According to r²SCAN-D4//PBE0-D3(BJ), the gas-phase reaction W(OMe)5 → W(OMe)4 + OMe (remark: not checked against measurements) has a bond dissociation enthalpy, ΔH_298 of 304.5 kJ mol⁻¹.

According to a collision-limit estimate on ωB97M(2)//PBE0-D3(BJ), the gas-phase reaction ScCp2(NEt2) → ScCp2 + NEt2 (remark: not checked against measurements) has a log₁₀ of the upper-bound high-pressure-limit rate coefficient in s⁻¹ at 200 °C of -14.6, a log₁₀ of the upper-bound high-pressure-limit rate coefficient in s⁻¹ at 300 °C of -8.4 and a log₁₀ of the upper-bound high-pressure-limit rate coefficient in s⁻¹ at 400 °C of -4.1.

At the DD-RSH-CAM level, the point defect Zr_Al in CuAu-ordered Ga0.5Al0.5As (alloy with ordered site occupancies) (remark: less sure for a partly filled d or f shell; this method missed its lab check) shows a (+1/0) charge transition level above the VBM of 1.28 eV and a (+1/0) charge transition level below the CBM of 0.76 eV.

According to HSE06 on r²SCAN+rVV10 geometries, tetragonal (P42/nmc) ZrO2 with Ti on 6.25% of the cation sites (clamped to the polar phase's (111) plane at +3% biaxial strain, in its own lowest orientation, one quasi-random Zr30Ti2O64 cell) (remark: the same calculation in r2SCAN+rVV10 missed its lab check; the polar phase is strongly distorted; the tetragonal cell is distorted, and is tetragonal only on average) has an energy referenced to the polar Pca21 film of -4.8 meV per formula unit.